Relaxed structures from a DFT study of interstitial O near the interface of Al2O3 on GaN(0001)

They can include metastable forms and reference structures, such as a clean host or a free molecule. Learned potentials proposed many of the starting structures, and made any amorphous part.

A periodic cell (Al52Ga75H4N75O80), relaxed in r2SCAN:
286
Lattice="11.4785 0 0 -0.4415 11.47 0 -0.3313 -0.3754 23.6772" pbc="T T T"
N 7.855 5.487 0.028
N 0.78 10.083 0.027
N 8.731 2.449 0.106
N 2.51 4 0.071
N 10.94 4.783 0.121
N 4.73 6.256 0.147
N 6.951 8.549 0.15
N 6.532 0.177 0.213
N 0.323 1.684 0.183
N 1.668 7.057 0.245
N 3.886 9.361 0.169
N 10.03 7.832 0.299
N 9.143 10.88 0.287
Ga 5.148 1.481 0.664
Ga 2.147 2.189 0.692
Ga 7.345 3.729 0.667
Ga 4.298 4.459 0.735
Ga 6.537 6.731 0.745
Ga 2.53 10.625 0.731
Ga 10.463 3.005 0.767
Ga 1.211 5.237 0.796
Ga 9.564 6 0.802
Ga 3.469 7.568 0.8
Ga 0.332 8.356 0.831
Ga 5.647 9.835 0.793
Ga 10.957 11.334 0.791
Ga 8.29 0.727 0.851
Ga 8.67 9.08 0.895
N 5.175 1.436 2.654
N 2.102 2.196 2.66
N 10.49 2.97 2.719
N 7.389 3.717 2.668
N 4.29 4.469 2.692
N 1.213 5.258 2.737
N 6.503 6.753 2.694
N 3.424 7.557 2.737
N 5.612 9.863 2.719
N 2.519 10.625 2.693
N 10.946 11.375 2.731
N 8.279 0.681 2.779
N 9.601 6.017 2.755
N 0.344 8.332 2.766
N 8.697 9.086 2.839
Ga 3.422 0.933 3.335
Ga 5.63 3.207 3.323
Ga 7.828 5.49 3.348
Ga 4.733 6.248 3.334
Ga 6.905 8.549 3.316
Ga 6.494 0.174 3.355
Ga 0.348 1.7 3.351
Ga 8.717 2.474 3.374
Ga 2.534 3.967 3.35
Ga 10.929 4.747 3.39
Ga 1.664 7.037 3.383
Ga 10.053 7.801 3.395
Ga 3.84 9.356 3.355
Ga 0.783 10.115 3.402
Ga 9.181 10.887 3.407
N 6.489 8.399 5.181
N 6.508 0.158 5.305
N 3.419 0.937 5.299
N 0.366 1.732 5.308
N 8.736 2.442 5.33
N 5.641 3.211 5.286
N 2.517 3.968 5.308
N 10.927 4.75 5.344
N 7.851 5.496 5.301
N 4.675 6.207 5.28
N 1.674 7.014 5.329
N 10.132 7.788 5.343
N 3.744 9.359 5.301
N 9.272 10.952 5.344
N 0.756 10.113 5.35
Ga 5.186 1.442 5.944
Ga 7.411 3.711 5.949
Ga 4.28 4.451 5.926
Ga 6.432 6.644 5.931
Ga 3.43 7.548 5.941
Ga -0.034 -0.009 6.011
Ga 8.288 0.639 5.976
Ga 2.112 2.208 5.979
Ga 10.5 2.963 5.982
Ga 1.216 5.246 5.989
Ga 9.603 6.029 5.981
Ga 0.42 8.302 5.998
Ga 5.471 9.911 5.971
Ga 2.499 10.645 5.985
Ga 9.178 9.217 6.14
O 7.389 9.004 6.155
N 8.305 0.657 7.927
N 5.184 1.456 7.89
N 2.116 2.211 7.939
N 10.526 2.951 7.945
N 7.427 3.739 7.897
N 4.324 4.511 7.869
N 9.627 6.033 7.927
N 6.556 6.804 7.857
N 3.445 7.57 7.892
N 5.584 9.895 7.912
N 2.532 10.639 7.932
N -0.037 -0.061 7.968
N 1.227 5.257 7.962
N 0.399 8.31 7.951
N 8.945 9.14 8.06
Ga 7.045 8.652 8.369
Ga 8.742 2.45 8.546
Ga 5.646 3.237 8.503
Ga 4.789 6.306 8.484
Ga 6.513 0.198 8.556
Ga 3.435 0.936 8.59
Ga 0.377 1.694 8.649
Ga 2.587 3.984 8.553
Ga 10.914 4.745 8.584
Ga 7.857 5.534 8.55
Ga 1.71 7.046 8.586
Ga 3.852 9.361 8.557
Ga 0.803 10.091 8.634
Ga 10.143 7.768 8.654
Ga 9.245 10.937 8.655
N 5.647 3.26 10.427
N 4.802 6.328 10.403
N 7.022 8.68 10.369
N 6.498 0.252 10.5
N 3.411 0.933 10.546
N 8.748 2.459 10.484
N 2.618 3.984 10.513
N 7.834 5.541 10.51
N 3.858 9.376 10.493
N 0.368 1.651 10.643
N 10.89 4.743 10.558
N 1.716 7.029 10.57
N 10.107 7.744 10.587
N 0.814 10.027 10.597
N 9.236 10.923 10.587
Ga 1.237 5.219 11.012
Ga 6.54 6.9 11.024
Ga 5.66 9.911 11.028
Ga 10.484 2.931 11.148
Ga 7.403 3.733 11.051
Ga 4.398 4.567 11.066
Ga 3.508 7.585 11.09
Ga 8.79 9.117 11.075
Ga 8.275 0.686 11.202
Ga 5.165 1.524 11.166
Ga 2.145 2.225 11.223
Ga 2.555 10.62 11.221
Ga 9.55 6.015 11.287
Ga 0.369 8.243 11.283
Ga -0.487 11.289 11.329
H 8.256 0.659 12.734
O 1.102 5.039 12.842
O 6.609 7.405 12.797
O 4.821 1.938 12.937
O 7.325 3.394 12.878
O 4.775 4.779 12.912
O 3.894 7.502 12.89
O 9.095 8.975 12.916
O 5.367 9.983 12.855
O 1.842 2.47 13.062
O 10.395 3.007 13.085
O 9.039 6.131 13.14
O -0.223 10.722 13.113
O 2.581 10.851 13.107
O 0.249 7.87 13.188
Al 8.159 7.683 13.646
Al 5.609 3.316 13.738
Al 0.502 3.603 13.797
Al 5.319 8.37 13.788
Al 8.727 2.905 13.887
Al 4.033 6.061 13.919
Al 4.207 10.874 13.913
Al 0.844 6.384 13.95
Al 10.584 9.217 14.074
Al 1.15 11.165 14.326
Al 2.825 2.427 14.557
O 8.649 1.336 14.761
O -0.293 5.236 14.826
O 2.435 6.199 14.766
O 6.98 8.613 14.843
Al 9.336 5.736 14.917
O 5.52 0.469 15.007
O 4.115 3.614 14.997
O 5.103 6.85 15.048
O 4.275 9.41 14.958
O 9.654 7.625 15.104
O 0.408 0.807 15.173
O 3.014 0.777 15.248
O 6.645 2.979 15.226
O 8.98 4.014 15.191
O 0.724 9.653 15.248
O 9.447 10.249 15.22
Al 10.14 0.507 15.373
O 1.342 3.172 15.378
Al 7.012 1.174 15.587
O 7.534 5.937 15.662
Al 7.962 9.64 15.938
Al 6.509 7.317 16.121
Al 7.46 4.218 16.293
Al 4.483 0.842 16.494
Al 2.42 6.493 16.513
Al 0.613 1.976 16.642
Al -0.16 5.055 16.628
Al 4.074 9.157 16.647
O 7.243 11.089 16.552
Al 4.345 3.968 16.728
O 2.586 8.22 16.843
O 10.319 1.428 16.857
O 0.746 6.486 16.901
Al 0.981 9.114 16.896
O 9.732 5.824 16.966
Al 9.623 7.61 17.016
O 7.972 8.273 17.081
O 6.135 1.437 17.202
O 3.807 2.376 17.28
O 5.326 8.05 17.342
O 5.92 4.526 17.373
O 3.229 5.218 17.419
O 10.772 8.899 17.437
O 3.966 10.749 17.449
O -0.034 3.549 17.518
O 8.496 3.818 17.778
Al 9.551 2.457 18.033
Al 7.135 0.365 18.073
O 1.499 1.396 18.123
O 1.555 9.86 18.481
Al 9.053 5.362 18.696
O 8.479 1.186 18.762
Al 3.284 2.321 18.965
O 9.69 7.227 19.006
Al 5.065 7.676 19.057
Al 10.256 9.297 19.116
Al 1.518 -0.02 19.211
Al 5.884 4.638 19.202
O 5.893 10.792 19.245
O 2.118 3.678 19.345
Al 4.077 10.651 19.35
O -0.643 11.016 19.309
Al 0.294 3.467 19.392
Al 2.915 5.32 19.37
O 4.638 6.012 19.428
O 3.739 8.808 19.424
O 8.667 10.12 19.35
O 10.55 2.192 19.512
O 10.693 4.96 19.462
O 1.662 6.643 19.458
O 3.386 0.604 19.596
Al 1.933 8.445 19.649
Al 9.848 0.495 19.679
O 4.795 3.271 19.668
O 7.528 5.21 19.705
Al -0.206 6.668 19.821
O 6.491 8.091 19.933
Al 7.099 9.686 19.863
O 0.103 8.505 20.081
O 1.568 -0.28 21.136
O 6.721 2.08 21.337
O 0.523 3.619 21.312
O 3.029 5.133 21.294
O 3.967 10.621 21.317
O 9.31 0.621 21.414
O 3.391 2.284 21.546
Al 5.229 2.934 21.548
O 5.796 4.767 21.523
O 2.027 8.648 21.466
O 8.952 3.85 21.576
Al 7.594 5.125 21.645
O 10.774 6.32 21.565
O 7.226 9.756 21.634
Al 3.155 0.456 21.67
O 8.011 6.916 21.726
O 4.822 7.641 21.739
O 10.009 9.258 21.739
Al 0.462 9.588 21.758
Al 8.336 2.126 21.894
Al 2.222 3.64 21.861
Al 10.594 4.517 21.913
Al 6.622 8.065 21.884
Al 4.465 5.893 21.963
Al 3.653 9.001 21.995
Al 9.616 7.524 22.148
Al 8.749 10.471 22.145
H -0.032 1.291 22.839
H 6.244 -0.212 22.869
H 1.327 6.708 22.902
N 3.082 0.508 23.642
N 5.251 2.86 23.638

A periodic cell (Al52Ga75H4N75O80), relaxed in r2SCAN:
286
Lattice="11.4785 0 0 -0.4415 11.47 0 -0.3313 -0.3754 23.6772" pbc="T T T"
N 7.859 5.49 0.024
N 0.777 10.087 0.029
N 8.733 2.454 0.106
N 2.51 4.003 0.074
N 10.941 4.787 0.127
N 4.729 6.259 0.146
N 6.947 8.553 0.145
N 6.532 0.193 0.195
N 0.322 1.684 0.19
N 1.67 7.062 0.249
N 3.878 9.364 0.159
N 10.03 7.834 0.297
N 9.14 10.882 0.287
Ga 5.147 1.489 0.663
Ga 2.145 2.192 0.696
Ga 7.346 3.733 0.667
Ga 4.298 4.465 0.739
Ga 6.539 6.731 0.74
Ga 2.527 10.628 0.731
Ga 8.29 0.731 0.847
Ga 10.464 3.009 0.77
Ga 1.213 5.243 0.801
Ga 9.565 6.006 0.812
Ga 3.472 7.573 0.803
Ga 0.331 8.358 0.836
Ga 5.64 9.853 0.764
Ga 10.952 11.333 0.799
Ga 8.668 9.079 0.895
N 5.171 1.448 2.652
N 2.097 2.198 2.665
N 10.492 2.974 2.722
N 7.389 3.719 2.665
N 4.29 4.476 2.697
N 1.218 5.264 2.743
N 6.51 6.747 2.686
N 3.435 7.564 2.741
N 5.589 9.901 2.681
N 2.514 10.631 2.694
N 10.933 11.369 2.742
N 8.277 0.686 2.776
N 9.603 6.023 2.765
N 0.344 8.333 2.768
N 8.674 9.078 2.833
Ga 3.421 0.938 3.333
Ga 5.631 3.215 3.324
Ga 4.746 6.254 3.345
Ga 6.848 8.564 3.27
Ga 6.492 0.189 3.351
Ga 0.341 1.696 3.353
Ga 8.719 2.479 3.369
Ga 2.535 3.97 3.354
Ga 10.933 4.753 3.393
Ga 7.831 5.491 3.357
Ga 1.672 7.045 3.387
Ga 10.046 7.81 3.424
Ga 3.843 9.368 3.351
Ga 0.782 10.113 3.403
Ga 9.159 10.871 3.4
N 6.424 8.502 5.136
N 6.519 0.197 5.308
N 3.425 0.94 5.298
N 0.355 1.708 5.313
N 8.75 2.441 5.327
N 5.64 3.21 5.288
N 2.521 3.96 5.313
N 10.942 4.748 5.346
N 7.852 5.447 5.304
N 4.711 6.199 5.292
N 1.729 7.014 5.333
N 3.807 9.37 5.306
N 10.252 7.78 5.363
N 0.784 10.118 5.352
N 9.222 10.909 5.354
O 7.809 8.123 5.486
Ga 5.184 1.453 5.947
Ga 7.412 3.696 5.948
Ga 4.287 4.451 5.927
Ga 6.474 6.664 5.945
Ga 3.479 7.551 5.937
Ga -0.049 -0.042 6.004
Ga 8.292 0.668 5.976
Ga 2.105 2.198 5.975
Ga 10.509 2.967 5.98
Ga 1.229 5.254 5.985
Ga 9.606 6.04 5.961
Ga 0.479 8.303 6.005
Ga 5.536 9.94 5.976
Ga 2.53 10.645 5.976
Ga 9.141 9.171 6.112
N 8.312 0.669 7.928
N 5.189 1.448 7.896
N 2.112 2.2 7.938
N 10.531 2.953 7.945
N 7.426 3.735 7.902
N 4.323 4.503 7.874
N 9.621 6.032 7.918
N 6.55 6.811 7.875
N 3.456 7.574 7.894
N 5.657 9.89 7.905
N 2.554 10.632 7.928
N -0.047 -0.083 7.963
N 1.232 5.261 7.962
N 0.396 8.316 7.96
N 8.85 9.123 8.002
Ga 8.75 2.457 8.549
Ga 5.647 3.233 8.508
Ga 2.583 3.978 8.549
Ga 7.858 5.529 8.548
Ga 4.784 6.296 8.489
Ga 7.022 8.617 8.473
Ga 3.883 9.36 8.542
Ga 6.53 0.21 8.566
Ga 3.439 0.934 8.59
Ga 0.37 1.682 8.642
Ga 10.917 4.752 8.576
Ga 1.714 7.051 8.585
Ga 10.121 7.774 8.622
Ga 0.817 10.089 8.63
Ga 9.228 10.918 8.633
N 5.646 3.256 10.433
N 4.8 6.322 10.41
N 7.016 8.668 10.419
N 6.503 0.252 10.509
N 3.414 0.93 10.545
N 8.752 2.457 10.487
N 2.615 3.978 10.511
N 7.832 5.537 10.513
N 3.872 9.377 10.481
N 0.364 1.644 10.637
N 10.89 4.746 10.554
N 1.72 7.03 10.569
N 10.099 7.751 10.564
N 0.82 10.026 10.593
N 9.236 10.906 10.566
Ga 1.238 5.218 11.008
Ga 10.488 2.933 11.146
Ga 7.405 3.727 11.053
Ga 4.393 4.56 11.07
Ga 6.533 6.877 11.056
Ga 3.511 7.587 11.089
Ga 8.794 9.113 11.09
Ga 5.658 9.918 11.051
Ga 8.287 0.681 11.199
Ga 5.163 1.524 11.173
Ga 2.142 2.219 11.217
Ga 2.56 10.617 11.215
Ga 9.551 6.018 11.281
Ga 0.367 8.242 11.27
Ga -0.487 11.283 11.318
H 8.292 0.637 12.731
O 1.105 5.035 12.839
O 6.603 7.394 12.821
O 4.81 1.939 12.943
O 7.324 3.382 12.877
O 4.779 4.781 12.914
O 3.895 7.508 12.89
O 9.09 8.97 12.923
O 5.36 9.991 12.869
O 1.842 2.464 13.055
O 10.399 3.006 13.083
O 9.042 6.131 13.136
O -0.23 10.717 13.106
O 2.577 10.843 13.1
O 0.241 7.864 13.176
Al 5.609 3.315 13.743
Al 8.157 7.678 13.661
Al 0.508 3.599 13.795
Al 5.314 8.376 13.801
Al 8.731 2.904 13.886
Al 4.033 6.066 13.918
Al 0.843 6.382 13.944
Al 4.193 10.884 13.927
Al 10.582 9.212 14.075
Al 1.146 11.157 14.318
Al 2.835 2.417 14.545
O 8.651 1.335 14.757
O -0.289 5.234 14.825
O 2.434 6.201 14.761
O 6.975 8.619 14.85
Al 9.341 5.734 14.917
O 5.527 0.472 15.011
O 4.117 3.61 14.996
O 4.266 9.416 14.966
O 5.095 6.855 15.056
O 9.65 7.625 15.102
O 0.412 0.799 15.172
O 3.027 0.763 15.234
O 6.646 2.98 15.228
O 8.978 4.015 15.187
O 0.719 9.642 15.239
O 9.445 10.249 15.219
Al 10.142 0.506 15.372
O 1.351 3.162 15.37
Al 7.017 1.177 15.591
O 7.531 5.941 15.655
Al 7.961 9.643 15.943
Al 6.506 7.319 16.126
Al 7.459 4.222 16.291
Al 4.489 0.844 16.498
Al 2.421 6.496 16.508
Al 0.617 1.977 16.638
Al -0.158 5.063 16.63
O 7.247 11.094 16.557
Al 4.344 3.969 16.727
Al 4.072 9.16 16.655
O 10.32 1.435 16.849
O 2.586 8.222 16.843
O 0.744 6.499 16.892
Al 0.976 9.107 16.892
O 9.731 5.825 16.958
Al 9.62 7.609 17.019
O 7.969 8.273 17.081
O 6.138 1.441 17.206
O 3.807 2.375 17.278
O 5.325 8.054 17.347
O 5.919 4.529 17.371
O 3.225 5.218 17.414
O 10.766 8.903 17.432
O -0.025 3.553 17.512
O 3.968 10.754 17.454
O 8.498 3.821 17.774
Al 9.554 2.46 18.03
Al 7.138 0.369 18.078
O 1.502 1.394 18.116
O 1.55 9.859 18.475
Al 9.053 5.363 18.694
O 8.482 1.192 18.761
Al 3.286 2.323 18.965
O 9.686 7.225 18.998
Al 5.062 7.678 19.062
Al 10.256 9.305 19.112
Al 1.52 -0.019 19.207
Al 5.884 4.64 19.203
O 5.894 10.796 19.248
O 2.119 3.679 19.341
O 8.667 10.124 19.345
O -0.642 11.021 19.306
Al 0.296 3.473 19.39
O 10.697 4.964 19.449
Al 2.914 5.321 19.37
O 4.636 6.013 19.423
O 3.736 8.812 19.424
Al 4.078 10.655 19.355
O 10.555 2.196 19.507
O 1.66 6.644 19.453
O 3.384 0.606 19.595
Al 1.928 8.447 19.645
Al 9.85 0.501 19.68
O 4.796 3.272 19.666
O 7.529 5.21 19.703
Al -0.209 6.669 19.818
O 6.492 8.093 19.931
Al 7.101 9.688 19.862
O 0.098 8.505 20.074
O 1.567 -0.279 21.134
O 6.723 2.084 21.337
O 0.523 3.627 21.311
O 3.028 5.134 21.293
O 3.964 10.624 21.316
O 9.311 0.624 21.413
O 3.39 2.287 21.544
Al 5.229 2.938 21.549
O 5.797 4.771 21.519
O 2.02 8.649 21.46
O 8.956 3.853 21.574
Al 7.596 5.128 21.645
O 10.771 6.32 21.56
O 7.228 9.758 21.631
Al 3.152 0.459 21.672
O 8.011 6.92 21.723
O 4.819 7.642 21.731
O 10.01 9.261 21.737
Al 0.459 9.592 21.76
Al 8.338 2.131 21.894
Al 2.221 3.643 21.865
Al 10.596 4.52 21.922
Al 6.621 8.067 21.882
Al 4.464 5.895 21.963
Al 3.647 9.001 21.988
Al 9.616 7.526 22.148
Al 8.75 10.474 22.146
H -0.035 1.286 22.846
H 6.246 -0.181 22.851
H 1.331 6.712 22.906
N 3.08 0.512 23.643
N 5.249 2.868 23.636

A periodic cell (Al52Ga75H4N75O80, charge +1, net moment 1 μB), relaxed in r2SCAN:
286
Lattice="11.4785 0 0 -0.4415 11.47 0 -0.3313 -0.3754 23.6772" pbc="T T T"
N 7.828 5.472 -0.001
N 0.796 10.085 0.02
N 8.733 2.446 0.094
N 2.521 3.993 0.069
N 10.961 4.75 0.065
N 6.948 8.543 0.139
N 6.533 0.16 0.224
N 0.338 1.666 0.176
N 4.745 6.253 0.162
N 1.692 7.042 0.227
N 3.9 9.353 0.184
N 10.037 7.813 0.321
N 9.15 10.889 0.268
Ga 7.337 3.714 0.649
Ga 5.153 1.472 0.658
Ga 2.157 2.184 0.688
Ga 10.475 2.984 0.737
Ga 4.305 4.456 0.738
Ga 9.556 5.922 0.701
Ga 2.547 10.622 0.733
Ga 8.291 0.727 0.837
Ga 1.215 5.226 0.774
Ga 6.549 6.737 0.754
Ga 3.483 7.56 0.811
Ga 0.377 8.354 0.777
Ga 8.651 9.104 0.842
Ga 5.658 9.82 0.82
Ga 10.964 11.324 0.785
N 9.584 5.906 2.637
N 5.18 1.426 2.652
N 2.11 2.196 2.664
N 10.5 2.939 2.696
N 7.378 3.701 2.653
N 4.3 4.484 2.706
N 1.216 5.258 2.728
N 6.532 6.779 2.724
N 0.362 8.322 2.733
N 2.538 10.612 2.701
N 10.953 11.356 2.733
N 8.283 0.676 2.767
N 3.429 7.554 2.754
N 8.719 9.087 2.785
N 5.651 9.841 2.762
Ga 10.04 7.725 2.975
Ga 3.43 0.93 3.33
Ga 0.357 1.68 3.345
Ga 8.72 2.472 3.349
Ga 5.625 3.199 3.316
Ga 2.543 3.971 3.349
Ga 7.82 5.465 3.324
Ga 4.76 6.264 3.347
Ga 6.503 0.177 3.36
Ga 10.941 4.709 3.351
Ga 1.664 7.032 3.386
Ga 6.96 8.556 3.399
Ga 3.867 9.35 3.364
Ga 0.797 10.106 3.394
Ga 9.181 10.883 3.392
O 9.942 7.228 4.858
N 6.514 0.182 5.315
N 3.434 0.958 5.291
N 0.366 1.673 5.306
N 8.732 2.489 5.313
N 5.616 3.213 5.28
N 2.534 3.995 5.312
N 10.964 4.663 5.318
N 7.792 5.461 5.288
N 4.771 6.291 5.305
N 1.663 7.046 5.344
N 6.974 8.593 5.349
N 3.866 9.356 5.321
N 0.839 10.163 5.341
N 9.175 10.966 5.344
N 10.188 8.289 5.656
Ga 4.309 4.501 5.923
Ga -0.074 -0.077 6.006
Ga 8.265 0.73 5.967
Ga 5.182 1.449 5.951
Ga 2.11 2.21 5.971
Ga 10.521 2.895 5.98
Ga 7.355 3.698 5.951
Ga 1.218 5.258 5.993
Ga 9.533 5.705 5.996
Ga 6.538 6.793 5.955
Ga 3.456 7.559 5.954
Ga 5.618 9.876 5.964
Ga 2.587 10.672 5.981
Ga 0.571 8.427 6.103
Ga 8.608 9.292 6.079
N 8.29 0.685 7.92
N 5.179 1.459 7.895
N 2.099 2.207 7.933
N 10.519 2.954 7.939
N 7.414 3.749 7.899
N 4.316 4.518 7.866
N 9.613 6.031 7.88
N 6.549 6.824 7.895
N 3.435 7.578 7.901
N 5.632 9.888 7.909
N 2.542 10.643 7.929
N -0.071 -0.091 7.961
N 1.219 5.27 7.96
N 0.397 8.336 8.012
N 8.74 9.134 7.99
Ga 5.633 3.24 8.513
Ga 2.576 3.982 8.546
Ga 4.775 6.302 8.495
Ga 6.51 0.212 8.567
Ga 3.43 0.945 8.595
Ga 0.356 1.679 8.642
Ga 8.735 2.464 8.555
Ga 10.917 4.749 8.59
Ga 7.836 5.536 8.57
Ga 1.704 7.049 8.617
Ga 10.076 7.813 8.57
Ga 6.957 8.622 8.555
Ga 3.864 9.371 8.552
Ga 9.197 10.922 8.626
Ga 0.809 10.12 8.663
N 5.635 3.262 10.433
N 4.787 6.327 10.414
N 6.487 0.257 10.509
N 3.401 0.933 10.545
N 8.741 2.462 10.486
N 2.604 3.981 10.504
N 7.821 5.542 10.519
N 10.072 7.76 10.524
N 6.985 8.671 10.473
N 3.854 9.383 10.487
N 0.349 1.646 10.632
N 10.878 4.753 10.551
N 1.708 7.031 10.583
N 0.805 10.037 10.608
N 9.219 10.906 10.559
Ga 1.229 5.217 11.016
Ga 7.394 3.728 11.059
Ga 4.38 4.564 11.075
Ga 6.513 6.871 11.09
Ga 3.5 7.595 11.103
Ga 8.777 9.117 11.101
Ga 5.632 9.933 11.077
Ga 8.273 0.684 11.199
Ga 5.148 1.53 11.178
Ga 2.128 2.221 11.213
Ga 10.476 2.936 11.152
Ga 2.546 10.622 11.228
Ga 9.541 6.031 11.28
Ga 0.342 8.244 11.261
Ga -0.507 11.289 11.331
H 8.287 0.636 12.731
O 1.097 5.032 12.838
O 6.595 7.382 12.85
O 4.787 1.95 12.946
O 7.318 3.378 12.877
O 4.781 4.788 12.911
O 3.897 7.516 12.896
O 9.086 8.965 12.925
O 5.344 10.004 12.887
O 1.835 2.459 13.046
O 10.394 3.007 13.083
O 9.043 6.133 13.131
O -0.246 10.724 13.114
O 2.563 10.838 13.103
O 0.225 7.859 13.161
Al 5.605 3.318 13.748
Al 8.154 7.677 13.676
Al 0.508 3.595 13.797
Al 5.308 8.389 13.819
Al 8.725 2.904 13.892
Al 4.038 6.071 13.921
Al 0.84 6.385 13.94
Al 4.172 10.898 13.947
Al 10.577 9.211 14.082
Al 1.14 11.144 14.327
Al 2.847 2.406 14.525
O 8.656 1.332 14.756
O -0.286 5.235 14.826
O 2.434 6.201 14.75
Al 9.345 5.733 14.914
O 6.971 8.626 14.86
O 5.536 0.48 15.012
O 4.119 3.61 14.989
O 4.26 9.425 14.978
O 5.087 6.859 15.071
O 9.645 7.623 15.103
O 3.046 0.748 15.22
O 0.425 0.785 15.197
O 6.653 2.982 15.225
O 8.977 4.019 15.188
O 0.713 9.618 15.234
O 9.444 10.25 15.227
Al 10.149 0.509 15.379
O 1.363 3.152 15.358
Al 7.025 1.179 15.594
O 7.537 5.948 15.657
Al 7.961 9.647 15.951
Al 6.506 7.322 16.134
Al 7.457 4.227 16.289
Al 4.5 0.848 16.499
Al 2.434 6.506 16.495
Al 0.627 1.994 16.641
Al -0.141 5.089 16.629
O 7.249 11.098 16.564
Al 4.335 3.971 16.72
Al 4.08 9.169 16.667
O 10.324 1.474 16.84
O 2.604 8.223 16.848
O 0.747 6.547 16.86
Al 0.974 9.07 16.886
O 9.742 5.825 16.971
Al 9.617 7.609 17.021
O 7.971 8.277 17.091
O 6.144 1.451 17.209
O 3.805 2.374 17.269
O 5.913 4.532 17.362
O 3.215 5.22 17.407
O 5.334 8.063 17.355
O 10.761 8.901 17.434
O 0.021 3.589 17.514
O 3.979 10.762 17.463
O 8.494 3.827 17.777
Al 9.53 2.457 18.034
Al 7.13 0.369 18.082
O 1.506 1.411 18.132
O 1.549 9.849 18.468
Al 9.056 5.362 18.701
O 8.481 1.182 18.764
Al 3.284 2.316 18.955
O 9.694 7.216 19.011
Al 5.065 7.675 19.063
Al 10.267 9.309 19.109
Al 1.529 -0.024 19.199
Al 5.878 4.636 19.19
O 2.137 3.681 19.348
O 5.901 10.79 19.255
O -0.634 11.025 19.297
Al 0.314 3.459 19.373
Al 2.913 5.325 19.366
O 4.633 6.01 19.418
O 1.654 6.643 19.448
O 3.742 8.812 19.428
O 8.681 10.12 19.37
Al 4.087 10.652 19.36
O 10.551 2.201 19.493
O 10.689 4.947 19.498
O 3.389 0.6 19.598
Al 1.937 8.447 19.644
Al 9.859 0.503 19.674
O 4.801 3.261 19.657
O 7.52 5.214 19.698
Al -0.206 6.672 19.829
O 6.494 8.086 19.938
Al 7.107 9.681 19.861
O 0.105 8.512 20.083
O 1.573 -0.285 21.131
O 6.718 2.069 21.336
O 0.539 3.591 21.295
O 3.025 5.139 21.301
O 3.973 10.618 21.326
O 9.322 0.628 21.407
O 3.4 2.279 21.547
Al 5.226 2.927 21.53
O 5.786 4.76 21.512
O 2.034 8.64 21.468
O 8.943 3.847 21.561
Al 7.582 5.12 21.622
O 10.787 6.325 21.573
O 7.232 9.751 21.635
Al 3.159 0.452 21.665
O 8.018 6.911 21.732
O 4.822 7.633 21.74
Al 0.47 9.586 21.746
Al 10.603 4.503 21.846
O 10.018 9.25 21.756
Al 8.336 2.124 21.88
Al 2.231 3.633 21.852
Al 6.622 8.059 21.873
Al 4.466 5.887 21.971
Al 3.659 8.996 22.001
Al 8.758 10.475 22.123
Al 9.621 7.519 22.154
H -0.007 1.267 22.832
H 6.236 -0.248 22.879
H 1.374 6.686 22.884
N 3.087 0.501 23.643
N 5.247 2.851 23.639
